Computed values

wurtzite GaN co-doped with Mg (12.5% of cation sites) and Si (12.5% of cation sites), stress-free, one quasi-random Ga36Mg6Si6N48 cell | LDA (remark: not checked against measurements) | electromechanical coupling kt²: 2.4 %
wurtzite ZnO with Na on 4.17% of the cation sites and Al on 4.17% of the cation sites, stress-free, one quasi-random Zn44Na2Al2O48 cell | HSE (remark: not checked against measurements) | electromechanical coupling kt²: 7.2 %
wurtzite GaN with Li on 2.08% of the cation sites and Hf on 4.17% of the cation sites, stress-free, one quasi-random Ga45Hf2LiN48 cell | HSE (remark: not checked against measurements) | electromechanical coupling kt²: 2.3 %
wurtzite AlN co-doped with B (12.5% of cation sites) and Gd (12.5% of cation sites), stress-free, one quasi-random Al36B6Gd6N48 cell | HSE (remark: the same calculation in r2SCAN+rVV10 missed its lab check) | electromechanical coupling kt²: 8.3 %